Simulation summary

With HSE06, we obtain for substitutional Hf on the Zr site (Hf_Zr) in ordered Zr3In0.5Al0.5 (No. 200) (substitution level 1/24) a density of states within about 0.4 eV of the Fermi level of 0.860 states/eV per atom.